compound	space group	system	functional	remark	result
Mg4In3	P63/m	Si substituting for In, 8.33% Si	DFT (LDA)	-	near-Fermi-level density of states (DOS, window half-width ≈ 0.4 eV) 0.415 states/eV per atom
trigonal tantalum heminitride	P-31m, #162	S replacing N (S_N) (site 2 of 2), 1 in 9	AM05	-	near-Fermi-level density of states (DOS, window half-width ≈ 0.4 eV) 0.432 states/eV per atom
tetragonal Zn3Pd	I4/mmm, #139	-	r2SCAN+D3(BJ)	-	near-Fermi-level density of states (DOS, window half-width ≈ 0.4 eV) 0.220 states/eV per atom
V6RhCu	Pm-3	neutral Rh vacancy, 32-atom cell	optB88-vdW	-	near-Fermi-level density of states (DOS, window half-width ≈ 0.4 eV) 1.216 states/eV per atom
trigonal Sn2ZrSc3N2	P3m1, #156	Mo replacing Zr (Mo_Zr), 1 in 4	DFT (LDA)	-	near-Fermi-level density of states (DOS, window half-width ≈ 0.4 eV) 0.405 states/eV per atom
cubic CuMn4S8	F-43m, #216	-	DFT-HSE06	not the ground state	near-Fermi-level density of states (DOS, window half-width ≈ 0.4 eV) 0.238 states/eV per atom; spin polarization near EF 99.81 %; highest spin moment of any atom 3.669 Bohr magnetons
monoclinic Os2USi2	C2/m, #12	-	SOGGA	-	near-Fermi-level density of states (DOS, window half-width ≈ 0.4 eV) 1.169 states/eV per atom; highest spin moment of any atom 1.381 Bohr magnetons
MgY2N	P63/mmc	neutral Y-on-Mg antisite, 32-atom cell	DFT-PBEsol	-	near-Fermi-level density of states (DOS, window half-width ≈ 0.4 eV) 0.875 states/eV per atom
cubic ZnRh2Ge	Fm-3m, #225	-	DFT-PBEsol	-	near-Fermi-level density of states (DOS, window half-width ≈ 0.4 eV) 0.490 states/eV per atom
Sc2TeSe	P4/mmm	-	DFT-HSE06	-	near-Fermi-level density of states (DOS, window half-width ≈ 0.4 eV) 0.538 states/eV per atom
tetragonal Pt2CaO4	P4_2/mmc, #131	Cu replacing Pt (Cu_Pt), 1 in 8	DFT-r2SCAN	-	near-Fermi-level density of states (DOS, window half-width ≈ 0.4 eV) 0.589 states/eV per atom
AuSe6Br2	P-1	-	DFT (LDA)	doubtful: the average over energy may be far from the value at the Fermi level itself, and can even change the other way	near-Fermi-level density of states (DOS, window half-width ≈ 0.4 eV) 0.323 states/eV per atom
hexagonal Nb3Te4	P6_3/m, #176	-	r2SCAN+SOC	-	near-Fermi-level density of states (DOS, window half-width ≈ 0.4 eV) 0.414 states/eV per atom
La6Pd6Ag6Al11Ga	Cmm2	-	DFT-r2SCAN	-	near-Fermi-level density of states (DOS, window half-width ≈ 0.4 eV) 0.608 states/eV per atom
tetragonal GaPt5Mg	P4/mmm, #123	-	optB88-vdW	-	near-Fermi-level density of states (DOS, window half-width ≈ 0.4 eV) 0.754 states/eV per atom
orthorhombic MoHfN2	Pnma, #62	-	BLYP	-	near-Fermi-level density of states (DOS, window half-width ≈ 0.4 eV) 0.283 states/eV per atom